Calculated properties

crystal, space group, case, theory, remark, result
monoclinic zirconia, -, "Si atom occupying a Zr lattice site complexed with a F atom occupying an O lattice site (SiZr–FO), q = -1, 4-fold coordinated O site, host O–Zr bond lengths 2.15–2.27 Å", DFT-r2SCAN, -, Bader partial charge q on one zirconium atom lying 4.0 Å from the defect center 2.63 e; Bader partial charge q on one zirconium atom lying 4.1 Å from the defect center 2.65 e; Bader partial charge q on one oxygen atom lying 4.9 Å from the defect center -1.36 e; Bader partial charge q on one oxygen atom lying 5.3 Å from the defect center -1.30 e
bixbyite yttrium oxide, -, "N atom occupying an O lattice site complexed with a Ge atom occupying an Y lattice site (NO–GeY), charge -1, spin 1/2, on the Y site with 6 O at a mean 2.28 Å, about C1 symmetry, nucleus: O with 1 Ge at 1.95 Å and 3 Y at 2.31 to 2.48 Å, 1.95 Å from the atom with the most spin", DFT-HSE06, this charge is never the stable one, smallest-magnitude principal value of the ¹⁷O hyperfine tensor -64.1 MHz; principal component of A(¹⁷O) with the second-largest magnitude -64.1 MHz; ¹⁷O principal hyperfine coupling constant (largest in magnitude) -109 MHz; core contribution to the ¹⁷O Fermi contact term 11.4 MHz
a-In–Ga–Zn–O with cation ratio In:Ga:Zn = 3:1:2, -, "O atom (neighbours Zn at 1.95 Å (which has 4 O), Zn at 2.07 Å (4 O), In at 2.18 Å (5 O), In at 2.22 Å (5 O)), no defects, quench #6, broadening = 1 eV, energy calibrated to expt. ZnO peak", r²SCAN with a full core hole, not checked against measurements; a learned potential made the glass, X-ray absorption cross-section σ at O K-edge peak 1 of 3 0.91 Mb; O K-edge XAS peak cross-section (peak 2 of 3) 0.76 Mb; peak absorption cross section σ_peak at the oxygen K edge (3rd peak out of 3) 0.41 Mb
orthorhombic perovskite lead zirconate, "Pbam, #55", "Fe atom occupying a Pb lattice site (FePb), 4g Wyckoff position, first coordination shell of 4 oxygen atoms at an average distance of 2.50 Å", DFT-HSE06, -, "closest iron–oxygen distance, charge state 0 1.95 angstrom; Δr(Fe) from the lattice site, q = 0 1.05 angstrom; closest iron–oxygen distance, charge state -1 2.02 angstrom; Δr(Fe) from the lattice site, q = -1 1.26 angstrom; closest iron–oxygen distance, charge state -3 2.06 angstrom; Δr(Fe) from the lattice site, q = -3 1.62 angstrom"
protonolysis reaction NbCl5(g) + HBr(g) → NbBrCl4(g) + HCl(g), -, -, CCSD(T)//ωB97X-D3(BJ), the same calculation in ωB97M-V missed its lab check on transition metals' reaction enthalpies, reaction enthalpy ΔHr (298 K) -3.9 kJ mol⁻¹
β-Si3N4(0001) with OH and NH coverages of 6.0 and 6.0 nm⁻², -, "band of the O-H stretch of hydrogen-bonded OH bonded to Si (the higher in wavenumber of 2 such; 2 modes per cell) at the reacting site after the step O-H* + Hf(NMe2)4 → O-Hf(NMe2)3* + HNMe2, 1.5 nm² per periodic cell", r²SCAN+rVV10, not checked against measurements; the product may have lower forms, IR intensity per cell from the dynamic dipole normal to the surface 6.3 km/mol
baddeleyite-type hafnium oxide, -, "Cu at an interstitial site complexed with a N atom occupying an O lattice site (Cu_i–N_O), charge +1, spin 1/2, on the O site with 3 Hf at a mean 2.08 Å, about C1 symmetry, nucleus: N with 1 Cu at 1.90 Å and 3 Hf at 2.09 to 2.14 Å, part of the defect, 1.9 Å from the atom with the most spin", DFT-HSE06, -, isotropic hyperfine parameter A_iso of ¹⁴N 9.23 MHz; ¹⁴N dipolar HFCC A_dip (A∥ = A_iso + 2A_dip) 7.00 MHz; CQ(¹⁴N) 2.83 MHz; asymmetry parameter η 0.12; site spin magnetisation (Voronoi-cell integration) 0.137 electrons; PAW-sphere s spin population of the atom 0.005 electrons
amorphous Ga-Zn oxide (Ga:Zn = 5:1), -, "O atom (neighbours Ga at 1.81 Å (which has 4 O), Ga at 1.89 Å (5 O), Ga at 2.02 Å (5 O)), defect-free, quenched sample 1, 1 eV broadening, energy scale calibrated to ZnO's measured peak", r²SCAN with a full core hole, not checked against measurements; a learned potential made the glass, X-ray absorption cross-section σ at O K-edge peak 1 of 2 1.28 Mb; O K-edge XAS peak cross-section (peak 2 of 2) 0.51 Mb